First-principles data

We ran transition-state theory on rev-vdW-DF2//r2SCAN+rVV10 on the reaction H* + H* → H2(g) (recombinative desorption) with one atom from each of two neighbouring top atoms that aren't dimerised (GeH-H and GeH-H) on H-covered Si(001)-2×1, with its top two layers of Ge (2.36 nm² cell) (remark: r2SCAN+rVV10 missed its lab check on barriers; a lower path may exist) and found that its log10 of the rate coefficient for crossing the barrier, in s⁻¹, at 400 °C is 1.0, its log10 of the rate coefficient for crossing the barrier, in s⁻¹, at 600 °C is 4.1, its log10 of the rate coefficient for crossing the barrier, in s⁻¹, at 800 °C is 6.0 and its log10 of the rate coefficient for crossing the barrier, in s⁻¹, at 1000 °C is 7.4.